DFT results

PET-OMat-S (machine-learned potential) run on BaGa4Si3 (P4/mmm) finished: second-order elastic constant C44 = 28.28 GPa, Voigt-Reuss-Hill Poisson ratio ν_VRH = 0.304, vL (polycrystal) = 4.132 km/s, transverse wave speed cT in a polycrystalline solid = 2.193 km/s, elastic-constant Debye temperature TD = 264.6 K
PET-MAD-S 1.6+D3(BJ) (machine-learned potential) run on BSiPN4 (R3) finished: second-order elastic constant C44 = 40.12 GPa, Voigt-Reuss-Hill Poisson ratio ν_VRH = 0.310, vL (polycrystal) = 11.42 km/s, transverse wave speed cT in a polycrystalline solid = 5.992 km/s, elastic-constant Debye temperature TD = 880.1 K
PET-OMat-S (machine-learned potential) run on Nb6CN5 (R32, no. 155) finished: second-order elastic constant C44 = 185.3 GPa, Voigt-Reuss-Hill Poisson ratio ν_VRH = 0.228, vL (polycrystal) = 8.498 km/s, transverse wave speed cT in a polycrystalline solid = 5.047 km/s, elastic-constant Debye temperature TD = 743.5 K
MACE-MPA-0 (machine-learned potential) run on ScZrAuZn (P4mm, no. 99) finished: second-order elastic constant C44 = 56.14 GPa, Voigt-Reuss-Hill Poisson ratio ν_VRH = 0.322, vL (polycrystal) = 4.026 km/s, transverse wave speed cT in a polycrystalline solid = 2.062 km/s, elastic-constant Debye temperature TD = 256.7 K
PET-MAD-S 1.6 (machine-learned potential) run on BaCu2GaGe (I-4m2, no. 119) finished: second-order elastic constant C44 = 39.05 GPa, Voigt-Reuss-Hill Poisson ratio ν_VRH = 0.267, vL (polycrystal) = 3.568 km/s, transverse wave speed cT in a polycrystalline solid = 2.013 km/s, elastic-constant Debye temperature TD = 243.3 K
MACE-MPA-0 (machine-learned potential) run on Hg4SSeTe2 (R3m) finished: second-order elastic constant C44 = 12.54 GPa, Voigt-Reuss-Hill Poisson ratio ν_VRH = 0.333, vL (polycrystal) = 2.802 km/s, transverse wave speed cT in a polycrystalline solid = 1.402 km/s, elastic-constant Debye temperature TD = 145.9 K
PET-MAD-S 1.6 (machine-learned potential) run on Hf2CSe (R-3m, no. 166) finished: second-order elastic constant C44 = 114.1 GPa, Voigt-Reuss-Hill Poisson ratio ν_VRH = 0.196, vL (polycrystal) = 5.100 km/s, transverse wave speed cT in a polycrystalline solid = 3.135 km/s, elastic-constant Debye temperature TD = 409.0 K
PET-OMAD-S (machine-learned potential) run on infinite-layer SrCuO2 (P4/mmm) finished: second-order elastic constant C44 = 48.68 GPa, Voigt-Reuss-Hill Poisson ratio ν_VRH = 0.268, vL (polycrystal) = 5.933 km/s, transverse wave speed cT in a polycrystalline solid = 3.341 km/s, elastic-constant Debye temperature TD = 471.4 K
SevenNet-0 (machine-learned potential) run on Rb3LaCl6 (R-3, no. 148) finished: second-order elastic constant C44 = 5.96 GPa, Voigt-Reuss-Hill Poisson ratio ν_VRH = 0.330, vL (polycrystal) = 2.997 km/s, transverse wave speed cT in a polycrystalline solid = 1.510 km/s, elastic-constant Debye temperature TD = 149.6 K
SevenNet-0 (machine-learned potential) run on MgPdZn2 (P4/mmm, no. 123) finished: second-order elastic constant C44 = 23.98 GPa, Voigt-Reuss-Hill Poisson ratio ν_VRH = 0.414
MACE-MPA-0 (machine-learned potential) run on ordered Ag2Te0.5Se0.5 (P4mm, no. 99) finished: second-order elastic constant C44 = 2.54 GPa, Voigt-Reuss-Hill Poisson ratio ν_VRH = 0.286
DFT-PBEsol run on Fr2TlInI6 (Fm-3m) finished: second-order elastic constant C44 = 2.67 GPa, Voigt-Reuss-Hill Poisson ratio ν_VRH = 0.346, vL (polycrystal) = 2.020 km/s, transverse wave speed cT in a polycrystalline solid = 0.979 km/s, elastic-constant Debye temperature TD = 91.46 K